Formula & Symmetry & Theory & B$_0$ [GPa] \\
\hline
V$_2$CS & R$\bar{3}$m, No. 166 & r2SCAN & 193 \\
Zn$_3$Al$_3$Ga$_2$ & R$\bar{3}$m, No. 166 & MACE-MPA-0 (machine-learned potential) & 64 \\
TaMo$_4$CN$_4$ & P3m1, No. 156 & PBEsol & 374 \\
NbVB & I4/mmm, No. 139 & PBEsol & 250 \\
Cu$_2$RuPtZn & C2, No. 5 & PET-OMAD-S (machine-learned potential) & 191 \\
Mg$_2$BeCd$_3$Te$_6$ & P3m1, No. 156 & PET-OMat-S (machine-learned potential) & 37 \\
TaNbNi2Si2 & Pmn21 & SevenNet-l3i5 (machine-learned potential) & 208 \\
NbW$_3$Al$_2$N$_6$ & R3, No. 146 & PBEsol & 259 \\
Re2SeTe3 & P-1 & rVV10 & 46 \\
LiNbFeSn & F$\bar{4}$3m, No. 216 & SevenNet-l3i5+D3(BJ) (machine-learned potential) & 192 \\
RbCdBiBrCl$_5$ & P1, No. 1 & PET-OMAD-S (machine-learned potential) & 13 \\
BaHfV$_2$O$_8$ & P$\bar{3}$m1, No. 164 & MACE-MPA-0 (machine-learned potential) & 68 \\